DFT results

Compound, Space group, Case, Method, Result
PdAl2, "Fm-3m, #225", -, PET-MAD-S 1.6 (machine-learned potential), lowest optical phonon frequency at Γ (imaginary shown as negative) 233.2 1/cm
Ag2AsGaO4, "P-3m1, #164", -, DFT (r2SCAN), lowest optical phonon frequency at Γ (imaginary shown as negative) -178.8 1/cm
InAgZn, "P-6m2, #187", -, DFT-PBEsol, lowest optical phonon frequency at Γ (imaginary shown as negative) 25.72 1/cm
MgTi2Cu3, "P4/mmm, #123", with the lattice vectors of MgTi2Pd3, DFT (r2SCAN), lowest optical phonon frequency at Γ (imaginary shown as negative) 85.92 1/cm
InAl3Sb4, Cm, -, PET-OMat-S (machine-learned potential), lowest optical phonon frequency at Γ (imaginary shown as negative) 38.00 1/cm
CsInBr3, "Imm2, #44", "biaxial ε∥ = -3%, (001) plane", DFT-PBEsol, lowest optical phonon frequency at Γ (imaginary shown as negative) 20.68 1/cm; average high-frequency dielectric constant 3.189; polarization-averaged long-wavelength refractive index 1.786
full-Heusler FeCo2Ga, -, -, HSE03, lowest optical phonon frequency at Γ (imaginary shown as negative) 181.6 1/cm
In4NP2As, Pm, -, GFN1-xTB (tight binding), lowest optical phonon frequency at Γ (imaginary shown as negative) 27.97 1/cm
wurtzite InAs, P63mc, -0.8% uniaxial strain along [0001], rev-vdW-DF2, lowest optical phonon frequency at Γ (imaginary shown as negative) 45.50 1/cm
Sr2PdPt, R3m, -, WC, lowest optical phonon frequency at Γ (imaginary shown as negative) 77.38 1/cm
ZrNbN2, P4/mmm, +2.25% shear strain between [110] and [001], optB88-vdW, lowest optical phonon frequency at Γ (imaginary shown as negative) 151.3 1/cm
KInSe, "Cmcm, #63", with the lattice vectors of KAuSe, PET-OMat-S (machine-learned potential), lowest optical phonon frequency at Γ (imaginary shown as negative) -73.02 1/cm